First-principles data

Co₃Pd (space group #194), antiferromagnetic order between adjacent (0001) planes by PBEsol+SOC => magnetic moment 0.00 μB/atom
Fe₆Co (space group #166), pressure: 1.5 GPa by DFT (PBEsol) => lattice constant a 3.948 Å, lattice constant c 16.94 Å, density 8.586 g/cm³, mean distance to the nearest neighbour 2.413 Å
InAl₅PSb₅ (space group #156) by DFT-LDA => volume 28.1 Å³/atom
PdSiS (space group #29) by MS-B86bl => electron effective mass 0.20 m_e